CaB$_2$C$_6$ (space group Fmm2)
functional: r2SCAN shifted to the HSE06 gap
theoretical absorption onset relative to the band gap: 0.00 eV
photon energy at which the direct absorption coefficient reaches 10 μm⁻¹: 1.31 eV
theoretical maximum power conversion efficiency of a 0.5 μm thick solar cell from direct absorption: 31.5 %

Y2CO (space group R-3m)
functional: r2SCAN
B/G: 1.40
v$_l$: 6.97 km s⁻¹
shear-wave speed c$_s$: 4.22 km s⁻¹
Debye velocity: 4.66 km s⁻¹
T$_{Debye}$: 559 K
amorphous limit of the lattice thermal conductivity: 1.4 W/(m K)

ZnSr$_2$SbP (space group P2$_1$/m)
functional: r2SCAN+rVV10
average Bader charge of Sr: 1.44 e
average Bader charge of Zn: 0.15 e
average Bader charge of Sb: -1.36 e
average Bader charge of P: -1.67 e

ZnFeCa$_2$N (space group P4/mmm)
functional: r2SCAN
electric field gradient V$_{zz}$ at Zn: -1.34 ×10²¹ V/m²
asymmetry parameter of the electric field gradient at Zn: 0.00
size of the Zn NMR quadrupolar coupling C$_Q$: 3.94 MHz
highest Zn NQR frequency: 1.18 MHz
electric field gradient V$_{zz}$ at N: -1.05 ×10²¹ V/m²
asymmetry parameter of the electric field gradient at N: 0.00

IrLaSr$_2$O$_6$ (space group C2/m)
functional: r2SCAN
number of electrons in occupied 5d states per La atom: 1.3
occupied La 5d band center relative to the valence band maximum: -3.92 eV
number of electrons in occupied 4f states per La atom: 0.3
occupied La 4f band center relative to the valence band maximum: -2.88 eV
number of electrons in occupied 5d states per Ir atom: 6.3
occupied Ir 5d band center relative to the valence band maximum: -4.63 eV

GaAu$_6$Mn$_2$ (space group P4$_2$/mnm)
functional: r2SCAN
ΔE$_f$: -0.22 eV atom⁻¹

Pt$_3$FePa$_2$Si$_4$ (space group P-4m2)
functional: r2SCAN
average QTAIM atomic volume of Pa: 20.1 Å3
average QTAIM atomic volume of Fe: 13.1 Å3
average QTAIM atomic volume of Pt: 23.0 Å3
average QTAIM atomic volume of Si: 11.3 Å3

Sn$_6$Ag$_4$Ba (space group P-6m2)
functional: r2SCAN
imaginary dielectric function ε$_2$ (interband only) at 0.5 eV: 201
imaginary dielectric function ε$_2$ (interband only) at 0.75 eV: 91
imaginary dielectric function ε$_2$ (interband only) at 1 eV: 62
imaginary dielectric function ε$_2$ (interband only) at 1.25 eV: 39
imaginary dielectric function ε$_2$ (interband only) at 1.5 eV: 31
imaginary dielectric function ε$_2$ (interband only) at 2 eV: 20